First-principles data

| Crystal | Symmetry | Case | Functional | Remark | Result |
|---|---|---|---|---|---|
| Ti2SiO6 | P-31m | - | PBEsol+U | - | computed band gap 1.53 eV |
| cubic perovskite SrSiO3 | - | ε = -2.4% along [110], all other strain components zero | rigid-ion Morse (force field) | - | energy relative to the unstrained cell 8.368 meV/atom; uniaxial stress, positive in tension -11.01 GPa |
| IrPt | R-3m, rhombohedral | - | PET-OMAD-S (machine-learned potential) | without LO-TO splitting | highest zone-center phonon frequency 196 cm-1 |
| GaAl2P3 | Immm, orthorhombic | - | HSE03 | - | density of states within about 0.2 eV of the Fermi level 0.365 states/eV per atom |
| ZrV4Mo | F-43m | - | PET-MAD-S 1.6 (machine-learned potential) | - | bulk modulus 154 GPa |
| Pt | P63/mmc, hexagonal | - | PET-OMat-S (machine-learned potential) | - | energy relative to the fcc structure 27.02 meV/atom |
| W2RuNi | Pmm2, orthorhombic | +1% uniaxial deformation along [001] | r²SCAN-L | - | mean Fermi velocity 3.379 10⁵ m/s; energy relative to the unstrained cell 1.180 meV/atom; uniaxial stress, positive in tension 2.970 GPa |
| BiSbTe3 | Cm, monoclinic | - | r²SCAN+rVV10 | doubtful: it includes the strain energy of another functional's geometry | formation energy -0.18 eV/atom |
| BaFe2Si2N | I4/mmm, tetragonal | - | GGA-PBEsol | - | volume 15.2 Å³/atom |
| InAl3P2As2 | Amm2, orthorhombic | +3.6% uniaxial deformation along [100] | GGA-PBEsol | - | lowest optical phonon at the zone centre (negative if imaginary) 55.61 cm⁻¹; mean lattice thermal conductivity at 300 K 22.38 W/(m K); mean lattice thermal conductivity at 300 K with a single isotope of each element 22.42 W/(m K) |
| BaCa5Sr2Ta4O18 | P-6, hexagonal | - | GGA-PBEsol | - | shear modulus (Hill average) 45.67 GPa; Young's modulus (Hill average) 118.5 GPa; highest zone-centre vibration of the computed cell 793.5 cm⁻¹; Poisson's ratio (Hill average) 0.297; longitudinal speed of sound in a polycrystal 5.265 km/s; transverse speed of sound in a polycrystal 2.830 km/s |
| NiCu2In | P4/mmm, tetragonal | - | GGA-PBEsol | - | elastic Debye temperature 327.7 K |